Within N12, YScAlN3 (P3m1, #156) (remark: doubtful: the gap is so narrow that the bands may be inverted) is found to have a hole mass (harmonic mean over directions) of 0.438 m_e.
Within MS0, aluminum orthoniobate (AlNbO4) (P2/c, #13) (remark: doubtful) is found to have a hole mass (harmonic mean over directions) of 1.526 m_e.
Within PBEsol, NaSrAlH6 (F-43m, #216) is found to have a hole mass (harmonic mean over directions) of 0.553 m_e, a shear modulus (Hill average) of 26.35 GPa, a Young's modulus (Hill average) of 63.86 GPa, an elastic constant C11 of 70.72 GPa and an elastic constant C12 of 20.00 GPa.
Within vdW-DF3-opt2, BaSrAg2S2Se (Cm, #8) (remark: doubtful) is found to have a hole mass (harmonic mean over directions) of 0.789 m_e.
Within r2SCAN, Rb2Li2PbO4 (C2/m) is found to have a hole mass (harmonic mean over directions) of 2.216 m_e.
Within r2SCAN, BaSr3Cl4F4 (I4mm, #107) (remark: doubtful) is found to have a hole mass (harmonic mean over directions) of 1.219 m_e.
K2ZrH6 (P-62m, #189) was studied in HLE16, where its hole mass (harmonic mean over directions) equals 2.924 m_e.
Within LDA, SrSnSe2 (R-3m, #166) is found to have a hole mass (harmonic mean over directions) of 0.321 m_e.
MgCdZnS3 (Cm) was studied in r2SCAN, where its hole mass (harmonic mean over directions) equals 0.537 m_e.
Within MS1, Ca2OS (R-3m, #166) is found to have a hole mass (harmonic mean over directions) of 0.662 m_e.
Within MS2, Pb3CdSTe3 (R3m, #160) is found to have a hole mass (harmonic mean over directions) of 0.307 m_e.
Within LDA, Cs2SnZn2Te4 (C2/m, #12) is found to have a hole mass (harmonic mean over directions) of 0.699 m_e.
Within HLE16, Sr2Pb (Fm-3m) is found to have a hole mass (harmonic mean over directions) of 0.681 m_e.
Within PBEsol, Ag2GaAlO4 (I-4, #82) (remark: doubtful: the gap is so narrow that the bands may be inverted) is found to have a hole mass (harmonic mean over directions) of 2.502 m_e.
InGa5Te3Se3 (Cm, #8) was studied in r2SCAN+D3(BJ)+SOC, where its hole mass (harmonic mean over directions) equals 0.399 m_e.
Within OFR2, BaLiN (I4mm, #107) is found to have a hole mass (harmonic mean over directions) of 0.754 m_e.